First-principles data

Calculations on Pb2Cd2SnS5 in I4mm (+1% biaxial strain in the (110) plane, other dimensions held) with GAM yield an E$_{strain}$ of 0.840 meV/atom and a ⟨σ$_{∥}$⟩ (tension positive) of 0.759 GPa. With PET-OMAD-S (machine-learned potential), we obtain for Ti$_{2}$InN MAX phase (-2.4% uniaxial strain along [1-100], other dimensions held) an E$_{strain}$ of 5.929 meV/atom and a uniaxial stress (+ tensile, − compressive) of -6.089 GPa. With PET-OMAD-S (machine-learned potential), we obtain for ordered Mg$_{0.5}$Zn$_{0.5}$Pt$_{3}$ in Fm-3m (-2.4% biaxial strain in the (111) plane) an E$_{strain}$ of 20.46 meV/atom and a ⟨σ$_{∥}$⟩ (tension positive) of -9.861 GPa. With N12, we obtain for In$_{4}$N$_{3}$P in Cm (+2.4% biaxial strain in the (001) plane) an E$_{strain}$ of 10.58 meV/atom and a ⟨σ$_{∥}$⟩ (tension positive) of 4.125 GPa.